Calculated properties

formula & space group & system & theory & remark & result \\
\hline
hydroxylated wurtzite ZnO(0001), with 5.6 bridging OH per nm² & - & Si atom (in C3H9Si; bonded to 3 C, and to O of the surface) of reacted SiHMe3 (split into C3H9Si (on O) and H (on Zn)), coverage 0.92 per nm² & r2SCAN on r2SCAN+rVV10 geometries & the slab has an unscreened polarization field; other products may be lower & ground-state Bader charge of Si 2.91 e; final-state Bader charge of Si, including the core-hole charge 2.27 e; Bader electron gain ΔN of the adsorbate in response to core ionization (overestimates the transferred charge) 0.26 \\
gaseous MgCp(CF3) & - & name: (cyclopentadienyl)(trifluoromethyl)magnesium & binary-encounter-Bethe (BEB) theory on G0W0 levels//ωB97X-D3(BJ) & not checked against measurements & electron energy at which the ionization cross section peaks 82 eV \\
wurtzite GaN & P63mc & As on N's site next to Zn on Ga's site, in its lowest form at each charge & HSE06 hybrid DFT & the spin is unsure; not checked against measurements & (+1/0) defect level above the top of the valence band 0.47 eV; pressure derivative of the (+1/0) level position above the valence-band maximum 3 meV/GPa; pressure derivative of the (+1/0) level depth below the conduction-band minimum 35 meV/GPa \\
HfZrO4 & Pc & La on Hf's site next to La on Zr's site, polar orthorhombic phase, Hf and Zr in alternate (001) planes, charge -1, spin 1/2, about C1 symmetry, nucleus: O with 1 Hf at 1.99 Å, 1 Zr at 2.15 Å, 1 O at 2.26 Å and 1 La at 2.57 Å, 2.26 Å from the atom with the most spin & PBEsol on HSE06 geometries & this charge is never the stable one; the defect's images may have set the spin's place & a$_{iso}$(¹⁷O) -28.7 MHz; A$_{dip}$(¹⁷O) (A∥ = A$_{iso}$ + 2A_dip) -56.4 MHz; nuclear quadrupole coupling constant of ¹⁷O -5.80 MHz; spin-up minus spin-down electron count in the atom's Voronoi cell 0.367 electrons \\
β-Si3N4(0001) with 6.0 NH2 and 6.0 NH per nm² & - & band of the antisymmetric deformation of CH3 bonded to N (4 modes per cell) at the reacting site after the step N-Hf(NH2)(NMe2)2* + NH3 → N-Hf(NH2)2(NMe2)* + HNMe2 (earlier: Hf(NMe2)4 binds at N-H and loses NMe2 as HNMe2, then NH3 replaces the grafted group's NMe2 with NH2, releasing HNMe2), 1.5 nm² cell & rev-vdW-DF2 & such values missed their lab check in r2SCAN+rVV10; the product may have lower forms & harmonic freq. (intensity-weighted avg.) 1426 cm-1 \\
TMIn on the bare TaC(100) surface & - & 0.78 intact molecules per nm² & r2SCAN+rVV10 & this method missed its lab check & energy of adsorption, negative when adsorption is favorable -1.60 eV \\
ordered Mg$_{0.5}$Zn$_{0.5}$O & Pmc2$_1$ & Er-for-Mg substitution (ErMg), atomically ordered alloy & HSE06 hybrid DFT & a further charge may be stable; this method missed its lab check & maximum stable charge state 1 e; lower limit of the stable charge states 0.00 e \\
AlN & - & Mg–Y complex (MgAl–YAl), lowest-energy configuration for each charge state & DD-r2SCAN & not checked against measurements & V$_{rel}$ (q = 0) 16.4 Å3; slope of the defect formation energy versus biaxial strain in the (001) plane (tensile positive) for charge state 0 -454 meV/%; minimum ∂E$_{form}$/∂ε over orientations, uniaxial tension along [100] with lateral relaxation, charge state 0 -165 meV/%; strain derivative of the defect formation energy for uniaxial stress along [100] (tensile strain positive), charge state 0, maximum over defect orientations -155 meV/% \\